First-principles data

Q: What does rev-vdW-DF2 give for H2(ads) on Mo(110) precovered with cyclopentadienyl (Cp) groups at 2.3 per nm² (slab cell with a surface area of 1.75 nm²) (remark: an adsorbed state may be short-lived)?
A: The minimum adsorbate–surface H–Mo distance is 1.89 Å and the adsorbate H–H bond length is 0.89 Å.

Q: What does r2SCAN with semicore states give for an O atom (bonded to 2 In and 1 Zn at 1.88 to 2.10 Å) in low-density a-InGaZnO4 model with ρ = 4.75 g·cm⁻³ (undefected host, quenched structure no. 4) (remark: such values missed their lab check; a learned potential made the glass)?
A: The ¹⁷O C_Q is 5.37 MHz.

Task: estimate the PBEsol on rescaled r2SCAN geometries result for a freestanding [100]-oriented nanowire, 1.32 nm in diameter, of cubic Au in Fm-3m (32 atoms per unit cell).
Answer: Fermi-level DOS per atom 0.318 states/(eV atom)

Q: What does PBE0-D3(BJ)//ωB97X-D3(BJ) give for the gas-phase dissociative ionization e⁻ + SiFBr2I → SiFBrI + Br⁺ + 2 e⁻ (remark: not checked against measurements)?
A: The 0 K thermochemical threshold energy is 15.53 eV.

Q: What does r2SCAN + T-matrix and Boltzmann transport give for the point defect H_i in OZn (1×10²⁰ cm⁻³ of defects in the +1 charge state, neglecting phonon-carrier scattering) (remark: this method missed its lab check on dopants that give free carriers; the defect's scattering is probably a little low; the longest shear waves are probably too slow; rough, as an atom is too loosely held to be harmonic)?
A: The ⟨τph-def⁻¹⟩ at 0.5 THz (IFC perturbation only) is 0.31 ns⁻¹ and the ⟨τph-def⁻¹⟩ at 1 THz (IFC perturbation only) is 8.1 ns⁻¹.

Task: estimate the r2SCAN+rVV10 result for a substrate-free HfO2 film with a thickness of 8 cation layers, cut parallel to the (011) plane of the polar Pca21 crystal (polar axis: c, cell: 1x2 (74 Å²), adsorbates: OH⁻ (positive face) and H⁺ (negative face), pairs per cell: 3) (remark: not checked against measurements; it may have no barrier to the lower form; only metastable).
Answer: mean metal–OH distance for OH bonded to 2 metal atoms at the negative polar face 2.24 Å and avg. Bader partial charge of OH (bound to 2 cations, negative polar surface) -0.70 e

Q: What does HSE06-D3(BJ)//r2SCAN+rVV10 with a ωB97M-V cluster correction give for the etch step (*O)SnF3 + HF(g) + H2O(g) → *OH + H2O(g) + SnF4(g) (HF breaking the last Sn-O back bond, with H2O as the proton's relay; once the site has reacted with 2 HF; Sn in place of the reacting Si atom; the site also has a dative bond to *OH) on hydroxylated α-cristobalite SiO2(101) (4.9 OH/nm², single silanols) (A_cell = 1.63 nm²) (remark: r2SCAN+rVV10 missed its lab check on barriers; a barrierless path may exist; a higher saddle may lie on the way; a lower adsorbed state, with the proton already passed, may exist; a proton is already shared or passed in the adsorbed state; the saddle covers only a later part of the step)?
A: The E_act (adsorbed reactants → TS) is 1.04 eV.

Q: What does r2SCAN+rVV10 give for the P21/c monoclinic phase of HfO2 with Al dopants on 6.25% of cation sites and V co-dopants on 6.25% (zero pressure, one Hf28Al2V2O64 SQS)?
A: The effective number of nearest neighbors of Al is 4.8, the mean bond length around Al is 1.882 Å, the effective number of nearest neighbors of Hf is 6.5, the mean bond length around Hf is 2.114 Å, the effective number of nearest neighbors of V is 4.5 and the mean bond length around V is 1.821 Å.

Task: estimate the r2SCAN+rVV10 result for an adatom of Sc on free-standing monolayer 2H-WS2.
Answer: charge state with the lowest formation energy at midgap EF 1 e

Task: estimate the r2SCAN result for an O vacancy holding one H (charge -1; with two electrons trapped on metals) in amorphous In-Zn oxide (In:Zn = 1:3) (remark: not checked against measurements; a learned potential made the glass; without the cell's charged background, about 0.2 eV higher per unit of positive charge; with the core hole its sign may differ; most sites may ionize in a larger cell; some sites include a lasting rearrangement of the glass; most sites are probably less stable than at charge +1).
Answer: O 1s core-level shift ΔEB in the initial-state approximation, averaged over all O within 4 Å of the defect and referenced to those atoms without the defect (mean value for 9 sites) -0.05 eV, initial-state chemical shift of the O 1s binding energy (average for neighbouring O atoms up to 4 Å from the defect, relative to their own defect-free values, lower end of the range over 9 sites) -0.16 eV and initial-state O 1s core-level shift (CLS) in binding energy, averaged over O within a 4 Å radius of the defect versus the same atoms in the pristine host, highest among 9 defect sites 0.09 eV

Task: estimate the RPBE//r2SCAN+rVV10 result for the reaction BuSH → SBu* + H* (by S-H scission; BuSH = butanethiol) on bare Ta(110) (1.23 nm² cell) (remark: not checked against measurements).
Answer: reaction energy to the adsorbed products relative to the separated reactants (annealed surface) -3.05 eV

Q: What does LDA on r2SCAN+rVV10 geometries give for a free-standing (010) film of 5 cation layers cut from brookite (Pbca) TiO2 (indexed on a 9.2 × 5.4 × 5.1 Å cell, bare) (remark: not checked against measurements)?
A: The surface formation energy (mean of both faces) is 1.19 J/m² and the unsigned vacuum potential jump ΔV_vac between opposite faces is 0.00 eV.

Q: What does rev-vdW-DF2 give for CHCO adsorbed on Rh(111) precovered with 6.0 O per nm² (1.01 nm² cell)?
A: The minimum adsorbate–surface C–Rh distance is 2.01 Å, the r(C–H) within the adsorbate is 1.10 Å, the adsorbate C–C bond length is 1.45 Å and the r(C–O) within the adsorbate is 1.20 Å.

Q: What does transition-state theory with Eckart tunneling on r2SCAN-D4//ωB97X-D3(BJ) give for the gas-phase protolysis Ir(EtCp)(cod) + HCOOH → Ir(HCOO)(cod) + EtCpH (EtCpH: 1-ethylcyclopentadiene, cod: 1,5-cyclooctadiene) (remark: the same calculation in ωB97M-V missed its lab check on rates)?
A: The log10(k∞/cm³ molecule⁻¹ s⁻¹) at 100 °C is -24.2, the log10(k∞/cm³ molecule⁻¹ s⁻¹) at 200 °C is -22.2, the log10(k∞/cm³ molecule⁻¹ s⁻¹) at 300 °C is -21.0 and the log10(k∞/cm³ molecule⁻¹ s⁻¹) at 400 °C is -20.0.

Q: What does PBEsol give for layered hexagonal phase of AlN containing zinc at 4.17% and silicon at 4.17% of the cation sites, constrained to stay flat (zero pressure, one Al44Zn2Si2N48 SQS) (remark: not checked against measurements)?
A: The energy difference from the wurtzite phase, E − E_wurtzite is 214.2 meV per formula unit.

Q: What does PBEsol give for the band of the bend of SiH bonded to three Si (2 modes per cell) at the reacting site before the step SbH3(g) → SbH2* + H* (at two bonded surface atoms (bare Si and bare Si)) on otherwise H-covered Si(110) (1.3 nm² cell) (remark: not checked against measurements)?
A: The IR intensity per cell with the field normal to the surface is 0.7 km/mol.

Q: What does r2SCAN give for a Zn atom (bonded to 5 O; 3.80 Å from the defect) at an O vacancy (charge +2; the missing O was bonded to 4 In; nearest metals In at 2.1 Å, In at 2.2 Å, In at 2.4 Å, In at 2.8 Å and In at 3.6 Å) in a-In-Zn-O (cation ratio In:Zn = 5:1) (remark: such values missed their lab check; a learned potential made the glass)?
A: The ⁶⁷Zn NMR quadrupolar coupling parameter C_Q is 29.7 MHz and the asymmetry ηQ of the quadrupole coupling tensor is 0.63.

Task: estimate the PBEsol + Boltzmann transport with a constant mean free path result for cubic LuTl3 in Pm-3m (r2SCAN-relaxed structure) (remark: the same calculation in r2SCAN missed its lab check).
Answer: apparent carrier density 1/(e·abs(⟨RH⟩)) at 295 K 79.8 ×10²² cm⁻³ and Hall mobility per nm of mean free path at 295 K 0.0739 cm² V⁻¹ s⁻¹

Q: What does LAK on r2SCAN geometries give for an In atom (bonded to 6 O at 2.05 to 2.27 Å) in a-InGaZnO (In:Ga:Zn = 3:2:1) (undefected host, quenched structure no. 1) (remark: such values missed their lab check, which had only other elements; a learned potential made the glass)?
A: The ¹¹⁵In C_Q is 204 MHz.

Task: estimate the optB88-vdW//rev-vdW-DF2 result for cyclo[C(CC)CCHCHCHCH]* + O* → cyclo[C(CC)CCCHCHCH]* + OH* on Ru(10-15) (remark: not checked against measurements).
Answer: ΔrE for separately adsorbed species 0.45 eV

Task: estimate the LDA on r2SCAN+rVV10 geometries result for a substrate-free ZrO2 film with a thickness of 6 cation layers, cut parallel to the (001) plane of the polar Pca21 crystal (polar axis c, with 2 × (O added as a peroxide) on each face per 27 Å² cell, faces named by its polarization as cut) (remark: not checked against measurements; the film left that phase as it relaxed, and what it became depends on the search).
Answer: slab energy in excess of the bulk crystal and free O2 at 0 K, divided by the total area of both surfaces 1.534 J/m², relative energy ΔE taking the bulk m-phase (P21/c) and isolated O2 at 0 K as zero 466.1 meV per cation and vacuum level difference between the polar faces (positive minus negative) -0.01 eV

Q: What does r2SCAN+rVV10 give for the reaction F* + aniline → NHPh* + HF on amorphous Al2O3 with 7.2 F per nm² (1.11 nm² cell) (remark: not checked against measurements; one patch of a glass that a learned potential made; the slab has a lower form)?
A: The reaction energy before product desorption, relative to the separated reactants is 0.25 eV, the overall energy change of reaction from isolated reactants to isolated products is 0.68 eV and the energy cost of desorbing the volatile by-product is 0.43 eV.

Task: estimate the ωB97M-V//ωB97X-D3(BJ) result for gaseous WOCl4(AsH3) (name: (arsine)tetrachlorooxotungsten).
Answer: weight of W-centered 5d orbitals in the relaxed anion's excess-electron orbital 68 %, weight of Cl-centered 3p orbitals in the relaxed anion's excess-electron orbital 28 % and r_rms of the extra electron's orbital in the relaxed anion 1.7 Å

Q: What does harmonic transition-state theory on optB88-vdW//rev-vdW-DF2 give for the reaction SiFI* → SiF* + I* on Si/Ti-terminated C54-TiSi2(131) (axes a < b < c) (remark: the same calculation in rev-vdW-DF2 missed its lab check on barriers; no saddle was found on the path)?
A: The log10 of the forward rate constant in s⁻¹ at 200 °C is 12.3, the log10 of the forward rate constant in s⁻¹ at 300 °C is 12.5, the log10 of the forward rate constant in s⁻¹ at 400 °C is 12.7 and the lg(k_rev/s⁻¹) at 300 °C, site-normalised, unit coverages is 9.6.

Q: What does PBEsol ΔSCF on r2SCAN+rVV10 geometries give for an Al atom (in CH3Al; bonded to C, and to Ni and 2 Si of the surface) of reacted AlHMe2 (split into CH4Al (on Ni and Si) and CH3 (on Si)) on clean NiSi(010) (Pnma setting, b the shortest axis) (adsorbed at an areal density of 0.89/nm²) (remark: its lab check passed, but had no case like this; the thin slab distorts; the surface is metastable, as it has a lower form; its calibration, in a metal, may not carry over; other products may be lower)?
A: The Al 2p3/2 core-level binding energy (CLBE, Fermi-level reference, aligned to one measured peak) is 72.52 eV.

Task: estimate the RPBE on r2SCAN geometries result for Al on O's site in IrO2 in P42/mnm (rich limits set by the pure elements or spontaneous vacancies, ignoring other compounds) (remark: not checked against measurements).
Answer: Al impurity formation energy in the Ir-rich limit, referenced to bulk Al 0.88 eV and Al impurity formation energy in the O-rich limit, referenced to bulk Al 1.79 eV

Task: estimate the r2SCAN ΔSCF on r2SCAN+rVV10 geometries result for an N atom (bonded to N and C, and to Ti of the surface) of intact adsorbed benzotriazole on clean (100) surface of TiN (adsorbed at an areal density of 0.86/nm²) (remark: its lab check passed, but had no case like this).
Answer: N 1s core-level binding energy (CLBE, Fermi-level reference, aligned to one measured peak) 399.27 eV, N 1s BE shift from the substrate signal 2.05 eV, initial-state component of the N 1s binding energy shift with respect to the substrate line 1.86 eV and screening component of the substrate-referenced nitrogen 1s binding-energy shift 0.19 eV

Q: What does ωB97M-V/SMD//B3LYP-D4 give for the third transition state in the aqueous cleavage of the Si-N bond of Si(NH2)3-N(SiH3)2 (a cluster model of silicon nitride) by HF with H3O⁺ (3 further explicit waters, etchant at 1 mol/L, its parts already together, associative path; at this point: H transfer)?
A: The Wiberg bond index of the Si–N bond to the leaving group is 0.71, the partial charge on the central Si from IAO population analysis is 1.75 e and the IAO atomic charge on the departing N atom is -1.34 e.

Task: estimate the PBE0-D3(BJ)//ωB97X-D3(BJ) result for the product complex of the gas-phase ligand exchange Ru(Me-amd)2(CO)2 + Si2H6 → RuH(Me-amd)(CO)2 + CH3NC(CH3)N(CH3)SiH2SiH3 (singlet; Me-amd: N,N'-dimethylacetamidinate) (remark: not checked against measurements).
Answer: 298 K enthalpy referenced to the isolated reactants -73.9 kJ/mol

Q: What does r2SCAN give for a Zn atom (neighbours O at 1.89, 1.93 and 1.97 Å; nearest metal Zn at 2.81 Å; 2.72 Å from the defect) at an O vacancy (charge +2; the missing O was bonded to 1 In and 3 Zn; nearest metals Zn at 2.0 Å, Zn at 2.2 Å, In at 2.4 Å, Zn at 2.7 Å and Zn at 3.3 Å) in a-In-Zn-O (cation ratio In:Zn = 1:2) (remark: such values missed their lab check; a learned potential made the glass; includes a lasting rearrangement of the glass)?
A: The ⁶⁷Zn NMR quadrupolar coupling parameter C_Q is 48.1 MHz and the asymmetry ηQ of the quadrupole coupling tensor is 0.51.

Task: estimate the r2SCAN with semicore states result for an O atom (bonded to 4 Zn at 1.94 to 2.00 Å) (the lower in coupling of 2 such) in a-Ga-Zn-O (cation ratio Ga:Zn = 1:2) (undefected host, quenched structure no. 2) (remark: such values missed their lab check; a learned potential made the glass).
Answer: ¹⁷O C_Q -2.22 MHz

Q: What does HSE06 ΔSCF on r2SCAN geometries give for the N_O-N_O associate in orthorhombic N2OSi2 in Cmc2_1 (charge 0, atom: Si with 4 N at 1.70 to 1.74 Å, 1.7 Å from the defect) (remark: such values missed their lab check; the frozen core may make Si's shifts 10 to 20% too large)?
A: The Si 2p core-electron binding energy shift (ΔCEBE) relative to the pristine lattice is -0.43 eV.